DFT results

r2SCAN gives an In atom (bonded to 5 O; 3.28 Å from the defect) at an O vacancy (charge +2; the missing O was bonded to 2 In, 1 Ga and 1 Zn; nearest metals Ga at 1.6 Å, Zn at 1.9 Å, In at 2.5 Å, In at 2.7 Å and In at 3.3 Å) in amorphous In-Ga-Zn oxide (In:Ga:Zn = 2:1:2) (remark: not checked against measurements; a learned potential made the glass; includes a lasting rearrangement of the glass; without the cell's charged background, about 0.2 eV higher per unit of positive charge; with the core hole its sign may differ) an initial-state In 1s binding-energy shift (relative to its element's mean in the defect-free film) of 0.17 eV and an initial-state In 1s binding-energy shift (relative to the same atom without the defect) of 0.12 eV. r2SCAN predicts that Pt on Si's site next to Sb on Si's site in diamond cubic Si (Fd-3m) (net spin 0 μB at charge +1 and 1 μB at charge 0) (remark: such values missed their lab check) has a relaxation energy (charge +1, from the geometry of charge 0) of 0.11 eV, a Huang Rhys factor (charge +1, from the geometry of charge 0) of 6.8, an effective phonon energy (charge +1, along the +1/0 configuration coordinate) of 16 meV, a relaxation energy (charge 0, from the geometry of charge +1) of 0.09 eV, a Huang Rhys factor (charge 0, from the geometry of charge +1) of 5.7 and an effective phonon energy (charge 0, along the +1/0 configuration coordinate) of 16 meV. TASK on r²SCAN geometries predicts that La-doped InGaZnO4 (R3m, 11.1% of Ga sites substituted, 1.4×10²¹ cm⁻³) (periodically doped crystal, Ga and Zn segregated by layer, neutral dopants, cell held at the pristine r2SCAN size and shape, no spin-orbit interaction) (remark: the same calculation in HSE06 missed its lab check) has a calculated change in the band gap on doping (between the host-like band edges) of 0.126 eV. r²SCAN on HSE06 geometries predicts that the point defect Cr_Ti in tetragonal TiSrO3 (I4/mcm) (charge +1, spin 1/2, about C1 symmetry, nucleus: Ti with 6 O at 1.83 to 2.09 Å, 3.94 Å from the atom with the most spin) (remark: hardly checked against measurements for such a metal; some of the distortion may be the host's own; in a test radical the isotropic part was over 25% off the all-electron value) has an isotropic ⁴⁷Ti hyperfine coupling a of 0.51 MHz and an axial ⁴⁷Ti hyperfine coupling b (A∥ = a + 2b) of -0.07 MHz. ωB97M-V//r²SCAN+rVV10 predicts that the reaction O-H* + O-Sb(NMe2)2* → (O)2Sb(NMe2)* + HNMe2 (later ligand exchange; following O-H* + Sb(NMe2)3 → O-Sb(NMe2)2* + HNMe2; the grafted Sb is bonded to one O of the surface) on amorphous SiO2 with 4.1 OH per nm² (1.45 nm² cell) (remark: not checked against measurements; may be largely strain; one patch of a glass that a learned potential made) has a reaction energy (to the separated products) of 0.83 eV, a reaction energy (to the adsorbed products, before desorption) of 0.00 eV and a desorption energy of the gaseous product of 0.83 eV. LAK on r²SCAN geometries gives an H atom (neighbours In at 1.91 Å (which has 5 O), In at 1.98 Å (5 O); nearest O at 2.52 and 2.63 Å) at an O vacancy holding one H (charge -1; as H on metal; the missing O was bonded to 3 In; nearest metals In at 1.8 Å, In at 2.1 Å, In at 2.4 Å, In at 3.4 Å and In at 3.6 Å) in In-Zn-O in the amorphous phase (In:Zn at. ratio 5:1) (remark: such values missed their lab check, which had only other elements; a learned potential made the glass; it may ionize in a larger cell; metals trap two of the electrons, and in HSE06 such forms are almost never as stable as charge +1) a quadrupole coupling C_Q of ²H of 0.057 MHz and a field-gradient asymmetry η of 0.06. PBEsol gives wurtzite ZnS containing 25 at.% calcium relative to total cations (fully relaxed, single Zn36Ca12S48 SQS, single domain) (remark: not checked against measurements) an elastic constant C11 of 72 GPa, an elastic constant C12 of 37 GPa, an elastic constant C13 of 34 GPa, an elastic constant C33 of 77 GPa and an elastic constant C44 of 18 GPa. LDA predicts that a TiO2/ZrO2 superlattice (anatase structure, (100) orientation) (2 and 2 cation planes in turn, stress-free, space group Pc, the ideal anatase cell's axes) (remark: not checked against measurements; its symmetry isn't settled) has a lattice constant a of 3.833 Å, a lattice constant b of 3.880 Å, a lattice constant c of 10.113 Å, a volume per formula unit of 37.61 Å³ and a largest deviation of a cell angle from 90° of 0.1 degrees. r2SCAN predicts that C_i in a-HfO2/a-SiO2 between (001)-oriented TiN electrodes with an O excess of 1.7 nm⁻² (in the electrode's outer plane at interface 1 (with the amorphous HfO2), 8.6×10¹³ per cm²) (remark: one site in one model) has a length of the C atom's shortest bond, to N of 1.380 Å and a Bader charge of the C atom of -0.85 e. r2SCAN predicts that an O atom (bonded to 4 Zn; 3.72 Å from the defect) at an O vacancy (charge +2; the missing O was bonded to 4 Zn; nearest metals Zn at 2.1 Å, Zn at 2.4 Å, Zn at 2.5 Å, Zn at 2.5 Å and Zn at 3.0 Å) in Ga-Zn-O in the amorphous phase (Ga:Zn at. ratio 1:5) (remark: not checked against measurements; a learned potential made the glass; without the cell's charged background, about 0.2 eV higher per unit of positive charge; with the core hole its sign may differ) has an initial-state O 1s binding-energy shift (relative to its element's mean in the defect-free film) of 0.14 eV and an initial-state O 1s binding-energy shift (relative to the same atom without the defect) of 0.03 eV. ωB97M-V/SMD//B3LYP-D4 predicts that the first transition state in the aqueous cleavage of the Si-N bond of SiF2-NH in the ring SiF2NH(SiH2NH) (a cluster model of silicon nitride) by OH⁻ (3 further explicit waters, etchant at 1 mol/L, associative path; at this point: Si-O forms and H transfer) has a Si-N Wiberg bond order (bond to the leaving group) of 0.80, an intrinsic atomic orbital charge on the central Si of 1.93 e, an intrinsic atomic orbital charge on the leaving N of -1.21 e and a Si-O Wiberg bond order (forming bond) of 0.05. LAK on r²SCAN geometries predicts that an O atom (bonded to 1 Ga and 3 Zn; 3.76 Å from the defect) at interstitial H (charge -1; as a hydroxyl; nearest metals Zn at 2.2 Å, Zn at 2.4 Å, Zn at 2.4 Å, Zn at 2.5 Å and Zn at 2.6 Å) in amorphous Ga-Zn oxide (Ga:Zn = 1:2) (remark: such values missed their lab check; a learned potential made the glass; metals trap two of the electrons, and in HSE06 such forms are almost never as stable as charge +1; includes a lasting rearrangement of the glass) has a quadrupole coupling C_Q of ¹⁷O of 2.48 MHz.